First-principles data

## W2MoS6 (tungsten molybdenum sulfide), neutral tungsten antisite on the sulfur site (next to 3 W) in a sheet, 27-atom cell, from the pure elements
MACE-MPA-0 (machine-learned potential) results
ΔE_f: 5.14 eV

## post-perovskite CaPtO3, neutral oxygen-site vacancy (4-fold site), 30-atom cell, from the pure elements
GGA-PBE results
ΔE_f: 2.66 eV

## SnSSe [P3m1, trigonal], two-dimensional (2D) nanosheet, 1 layer
HSE06@PBE results
remark: doubtful
EA: 4.85 eV

## In3P2Sb [I-4m2, tetragonal], (100) surface, 10.8 Å film
DFT-LDA results
EA: 4.39 eV

## NiIr2Si6 (nickel iridium silicide) [Immm, orthorhombic]
GGA-PBE results
DOS near E_F (about ±0.4 eV): 0.250 states/eV per atom
Voigt–Reuss–Hill shear modulus: 45.56 GPa
polycrystalline Young's modulus (Hill): 125.6 GPa
Γ-point frequency of the computational cell's topmost phonon branch: 381.8 cm⁻¹

## Ca2SnP2Cl2 [Pm]
GGA-PBEsol results
lattice parameter a: 7.333 Å
cell length b: 4.023 Å
lattice constant c: 12.31 Å
β (conventional cell): 95.03 deg

## SnPtS4 (tin platinum sulfide) [Imma, orthorhombic], neutral oxygen interstitial, 24-atom cell
GGA-PBEsol results
maximum host-atom displacement Δr_max: 0.587 Å

## Au4Ga2Sn4BiSb [P-42m, tetragonal]
PET-OMat-S (machine-learned potential) results
cell volume per atom: 25.3 Å^3/atom

## K4Ta2Sb2O11N [Pm, monoclinic], far pair
vdW-DF-cx results
net spin magnetisation per cell: 2 μB
maximum site-projected spin moment: 0.510 μB

## BiSbSe3 [R3m]
r2SCAN+D4 results
remark: doubtful: it includes the strain energy of another functional's geometry
formation energy: -0.35 eV/atom

## 2H epsilon-GaSe, two-dimensional (2D) nanosheet, 3 layers
PBE+D3(BJ) results
average nearest-neighbor distance: 2.468 Å
out-of-plane distance between the outermost atoms: 20.72 Å
average interlayer spacing: 7.945 Å

## Th2SeS5 [Pm, monoclinic], two-dimensional (2D) nanosheet, 2 layers
r2SCAN+D3(BJ) results
remark: doubtful
conduction-band effective mass: 0.39 m_e

## willemite-II Si3N4, neutral oxygen interstitial, 28-atom cell
GGA-PBEsol results
maximum host-atom displacement Δr_max: 0.513 Å

## fluorite-type CoSi2 [Fm-3m], Bi substituting for Si, 1 in 16
GGA-PBEsol results
DOS near E_F (about ±0.4 eV): 0.312 states/eV per atom

## Zn6SSe5 [Cm, monoclinic], (010) surface, 18.1 Å film
GGA-PBE results
ionisation energy: 5.73 eV

## CSi7 [Pmm2, orthorhombic], indium-on-carbon substitution, 1 in 4
GGA-PBE results
remark: doubtful: it includes the strain energy of another functional's geometry
substitutional energy: 0.21 eV

## Sc4InN5 (scandium indium nitride) [I4/mmm, tetragonal]
GGA-PBE results
lattice parameter a: 3.218 Å
lattice constant c: 22.90 Å
mass density: 5.106 g/cc
average nearest-neighbor distance: 2.243 Å
minimum interatomic distance: 2.217 Å

## LiAlS2 (lithium aluminum sulfide) [P3m1, trigonal], (11-20) surface, 11.3 Å film
GGA-PBEsol results
ionisation energy: 6.06 eV

## BaCu2PAs [I4mm, tetragonal]
optB88-vdW results
DOS near E_F (about ±0.4 eV): 0.455 states/eV per atom

## SiGe [R3m, rhombohedral]
GGA-PBE results
lattice parameter a: 3.969 Å
lattice constant c: 38.88 Å

## rock-salt LiCl [Fm-3m], (110) surface, 14.3 Å film
HSE06@PBE results
computed lowest direct bandgap: 6.396 eV
measured: bulk LiCl (NaCl structure, Fm-3m): band gap 9.4 eV

## YAlO3, (11-20) film, about 8 Å thick (on the ordered crystal's own axes)
GGA-PBEsol results
ionisation energy: 6.50 eV

## NbMoSe4 (niobium molybdenum selenide) [Cm, monoclinic]
GGA-PBE results
DOS near E_F (about ±0.2 eV): 0.546 states/eV per atom

## Pt2S2SeTe [Pm, monoclinic], neutral selenium self-interstitial, 24-atom cell, from the pure elements
optB88-vdW results
remark: doubtful: it includes the strain energy of another functional's geometry
ΔE_f: 3.57 eV

## NbWMoS6 [Cm], sheet, 1 layer
DFT-LDA results
work function φ: 6.06 eV

## theta-Al2Cu, (101) surface, 9.4 Å film
GGA-PBEsol results
surface formation energy: 1.33 J m⁻²

## Cu2GaAlO4 (copper gallium aluminum oxide) [P-3m1, trigonal], (10-10) surface, 7.6 Å film
r²SCAN results
computed lowest direct bandgap: 1.842 eV

## PbCdSeTe [R3m, rhombohedral]
GGA-PBEsol results
lattice parameter a: 4.273 Å
lattice constant c: 20.81 Å
mass density: 7.966 g/cc
average nearest-neighbor distance: 2.940 Å
minimum interatomic distance: 2.854 Å

## Na4SiGeS4O2 [Cm, monoclinic]
r²SCAN results
remark: doubtful: it includes the strain energy of another functional's geometry
formation energy: -1.52 eV/atom

## BaSrZr2O6 (barium strontium zirconium oxide) [Amm2, orthorhombic]
MACE-MPA-0 (machine-learned potential) results
incompressibility: 136 GPa

## Rb2NiF6 (rubidium nickel fluoride) [Fm-3m, cubic], (110) surface, 11.9 Å film
GGA-PBEsol results
surface formation energy: 0.18 J m⁻²

## NbSSe [P6_3mc, hexagonal], two-dimensional (2D) nanosheet, 2 layers
PW91 results
DOS near E_F (about ±0.2 eV): 0.907 states/eV per atom